DFT results

sulvanite (VCu3S4) was studied in r²SCAN (remark: the highest of several), where its LO phonon frequency at Γ equals 459 cm⁻¹.